DFT results

## ordered In0.5Al0.5P (F-43m, #216)
B3LYP results
calculated energy band gap: 2.56 eV
experiment: In0.5Al0.5P (alloy, F-43m): smallest direct gap = 2.61 eV (film, 6e+17 carriers per cm³, p-type cladding layer in laser structure, photoreflectance)

## beta-silicon nitride, +2.4% isotropic strain within the (0001) plane
HSE06 results
calculated energy band gap: 5.66 eV
experiment: unstrained Si3N4 (amorphous): band gap = 5.0 eV (298 K)